First-principles data

| Compound | Case | Functional | Remark | Result |
|---|---|---|---|---|
| regular B-N bond near the interface of h-BN on monolayer MoS2 | 1.8 Å into the h-BN from interface 1, total charge 0, reaction: among the atoms of B-N + H2, a step that breaks H-H and forms B-H and N-H | HISS + transition-state theory with a kT/h prefactor | one path at one site in one model; a more direct path may be much lower; an end point may not be fully relaxed; may include a change elsewhere in the stack; not checked against measurements | order of magnitude, log10(k/s⁻¹), of the forward rate with zero-point vibrational energy correction at 125 °C -10.5; order of magnitude, log10(k/s⁻¹), of the forward rate with zero-point vibrational energy correction at 400 °C -0.7; log10 of the ZPE-corrected reverse rate constant in s⁻¹ at 125 °C 7.4; log10 of the ZPE-corrected reverse rate constant in s⁻¹ at 400 °C 9.9 |
| interstitial O2 molecule in amorphous In-Ga-Zn oxide (In:Ga:Zn = 3:1:2) | vs. gas-phase O2, Fermi level set to the CB edge, site by a void, relaxed structure for q = 0: triplet O2, zero metal coordination on each O | r2SCAN | a learned potential made the glass; not checked against measurements, and a related check on crystals missed; without dispersion; one site in one model; in a larger cell the conduction band may take its electrons; includes a lasting rearrangement of the glass | defect formation energy, q = -2 0.17 eV |
| Si(111) with every top Si atom bearing a single F | etch step (*Si)3Si• + HBr(g) → (*Si)3SiBr + H(g) (the dangling bond taking Br from HBr), 1.15 nm² slab cell | rev-vdW-DF2//r2SCAN+rVV10 | r2SCAN+rVV10 missed its lab check on barriers; semilocal DFT tends to lower or remove radicals' barriers | barrier height measured from the adsorbed state 0.66 eV; energy of the transition state relative to the isolated reactants 0.38 eV; reverse barrier from the adsorbed products 0.00 eV; overall barrier including desorption (largest rise from any state to a later one) 0.70 eV |
| chlorine adatom on copper (100) | - | transition-state theory on r2SCAN+rVV10 | this method missed its lab check on barriers; only a scale, as the barrier is under 3 kT | single-path hopping rate in the most favorable direction at 250 °C 8.3e+10 s⁻¹; single-path hopping rate in the most favorable direction at 400 °C 1.5e+11 s⁻¹ |
| gaseous Pt(OH)2 | name: dihydroxoplatinum | PBE0-D3(BJ)//ωB97X-D3(BJ) | the singlet is spin-contaminated, so the true gap may differ much; a ground state's spin is unsure | E(singlet) − E(triplet) 0.07 eV |
| hydroxylated α-cristobalite SiO2(101) with 4.9 single silanols per nm² | etch step (*O)2(*S)SiF + HF(g) + HF(g) → (*O)(*S)SiF2 + *OH + HF(g) (HF breaking the Si-O back bond, with a second HF as the proton's relay; S in place of one of the site's O neighbours), 1.63 nm² slab cell | transition-state theory on HSE06-D3(BJ)//r2SCAN+rVV10 | r2SCAN+rVV10 missed its lab check on barriers; a higher saddle may lie on the way | log10 k (k in s⁻¹) at 25 °C, starting from the adsorbed state -17.5; log10 k (k in s⁻¹) at 250 °C, starting from the adsorbed state -5.0; log10 k (k in s⁻¹) at 600 °C, starting from the adsorbed state 1.6 |
| Ti at the coincidence interface of Rh(111) with β-Si3N4(0001) | one solute atom per 1.56 nm², matched at 25:3 surface cells, rotated by 30°, Si3N4 strained by 2% and 2% | PBEsol | the same calculation in r2SCAN missed its lab check; an idealized interface, with no sites tried inside the Si3N4 | change in ideal work of separation per segregant atom, Rice-Wang thermodynamic model, segregant on the Rh fracture surface (negative if embrittling) 0.09 eV |
| isolated neutral Mo–Re atom pair | lowest state found, E(AB) − E(A) − E(B) | scalar-relativistic MP2 | not checked against measurements; lacks spin-orbit coupling, which matters here; far from CCSD(T), as second order isn't enough | interaction energy at a separation of 1.4 Å 19.71 eV; interaction energy at a separation of 1.5 Å 6.674 eV; interaction energy at a separation of 1.6 Å -1.584 eV; interaction energy at a separation of 1.8 Å -7.684 eV |